rev-vdW-DF2 predicts that the band of the O-H stretch of OH bonded to Hf (one mode per cell) at the reacting site after the step O-HfCl3* + H2O → O-HfCl2(OH)* + HCl (earlier: HfCl4 binds at O-H and loses Cl as HCl) on hydroxyl-covered (0001) face of alpha-Al<sub>2</sub>O<sub>3</sub> with 15.3 bridged OH groups/nm² (1.4 nm² cell) (remark: the product may have lower forms) has an average bond length for the stretching mode of 0.970 angstrom.

rev-vdW-DF2 predicts that the band of the Si-H stretch of SiH bonded to two Cl and Si (one mode per cell) at the reacting site after the step SiH2Cl2(g) → SiHCl2* + H* (at two neighbouring top atoms (bare Si and bare Si)) on Si(111) with adsorbed H covering the rest of the surface (1.2 nm² cell) (remark: the product may have lower forms) has an average bond length for the stretching mode of 1.492 angstrom.

r2SCAN+rVV10 predicts that the band of the Mo-O stretch of OH bonded to Mo and Zn (mixed with the skeletal bend at Zn bonded to four O; bend of OH bonded to three Zn; one mode per cell) at the reacting site after the step O-H* + MoO2Cl2 → O-MoO2Cl* + HCl on hydroxylated wurtzite ZnO(0001), with 5.6 bridging OH per nm² (1.1 nm² cell) (remark: the slab has an unscreened polarization field; the product may have lower forms) has an average bond length for the stretching mode of 2.041 angstrom, a longitudinal interatomic force constant (Cartesian IFC) of the bond of 8.6 eV/Å² and a band composition (share of the assigned motion) of 38 %.

r2SCAN+rVV10 predicts that the band of the antisymmetric Ga-N stretch of NH bonded to three Ga (mixed with the skeletal bend at NH bonded to three Ga; skeletal bend at Ga bonded to F and three N; 11 modes per cell) on GaN(10-10), with one F on each top Ga and one H on each top N (1.0 nm² cell) has an average bond length for the stretching mode of 1.942 angstrom and a longitudinal interatomic force constant (Cartesian IFC) of the bond of 9.1 eV/Å².

PBEsol gives the band of the O-H stretch of OH bonded to Si (3 modes per cell) on α-cristobalite SiO<sub>2</sub>(101) with a trimethylsiloxy grafting density of 2.4 nm⁻² and 2.4 OH groups per nm² (1.6 nm² cell) (remark: one of several forms of this termination) an average bond length for the stretching mode of 0.974 angstrom.

PBEsol gives the band of the O-H stretch of hydrogen-bonded OH bonded to Ge (one mode per cell) at the reacting site after the step O-H* + Hf(NMe2)4 → O-Hf(NMe2)3* + HNMe2 on OH/H-terminated Ge(100)-(2×1) (one of each per dimer, all OH on the same side of the dimer row) (1.3 nm² cell) (remark: the product may have lower forms) an average bond length for the stretching mode of 1.010 angstrom.

r2SCAN+rVV10 gives the band of the C-H stretch of CH3 bonded to N (the 2nd highest in wavenumber of 3 such; 3 modes per cell) at the reacting site after the step N-H* + SiMe2(NMe2)2 → N-SiMe(NMe2)2* + CH4 on NH<sub>2</sub>/NH-terminated β-Si<sub>3</sub>N<sub>4</sub>(0001) (6.0 NH<sub>2</sub> nm⁻², 6.0 NH nm⁻²) (1.5 nm² cell) (remark: the product may have lower forms) an average bond length for the stretching mode of 1.100 angstrom and a longitudinal interatomic force constant (Cartesian IFC) of the bond of 27.6 eV/Å².

r2SCAN+rVV10 predicts that the band of the antisymmetric Zr-F stretch of F bonded to three Zr (mixed with the Zr-F stretch of F bonded to two Zr; 3 modes per cell) on fluorinated monoclinic ZrO2(-111), with 18.0 F per nm² (1.3 nm² cell) has an average bond length for the stretching mode of 2.187 angstrom, a longitudinal interatomic force constant (Cartesian IFC) of the bond of 5.7 eV/Å² and a band composition (share of the assigned motion) of 48 %.